| crystal | case | method | remark | Hirshfeld atomic charge of Si [e] | Hirshfeld charge on the propyl ligand [e] | lowest F Hirshfeld atomic charge [e] | highest Hirshfeld charge on any F atom [e] | Hirshfeld spin on Si | Hirshfeld spin population on the propyl ligand |
|---|---|---|---|---|---|---|---|---|---|
| gaseous Si(nPr)F3⁻ | doublet, anion of: trifluoro(propyl)silane | ωB97X-D3(BJ) | the ion is at best metastable | 0.16 | -0.27 | -0.30 | -0.28 | 0.70 | 0.07 |